Computed values

Q: What does PET-OMat-S+D3(BJ) (machine-learned potential) give for B1 yttrium mononitride (+0.8% [110] uniaxial strain)?
A: The lowest optical phonon at the zone centre (negative if imaginary) is 174.8 cm⁻¹.

Task: estimate the SevenNet-0 (machine-learned potential) result for tetragonal MnFeNi6 in No. 123 (+3% [001] uniaxial strain).
Answer: energy relative to the unstrained cell 3.811 meV/atom and uniaxial stress, positive in tension 3.807 GPa

Q: What does SevenNet-0 (machine-learned potential) give for Fe2CuNi5 in Pmmm?
A: The formation energy is 0.02 eV/atom.

Q: What does DFT (PBEsol) give for rhombohedral Ga7N2P5 in No. 160 (biaxially strained by +1.5% in the (0001) plane)?
A: The lattice constant a is 3.726 Å, the lattice constant c is 62.52 Å, the density is 4.445 g/cm³, the mean distance to the nearest neighbour is 2.198 Å, the shortest distance from Ga to its first shell of neighbours is 1.930 Å and the longest distance from Ga to its first shell of neighbours is 2.349 Å.